| formula | symmetry | method | result | experimental value |
|---|---|---|---|---|
| Sr2Ca2Mg2P2BiSb | Cm, No. 8 | DFT-PBEsol | theoretical min. direct gap 0.796 eV | - |
| zinc telluride ZnTe | P6_3mc, No. 186 | PET-OMAD-S (machine-learned potential) | formation enthalpy -0.4 eV/atom | ZnTe (F-43m): formation enthalpy -28.1 kcal/mol (298 K) |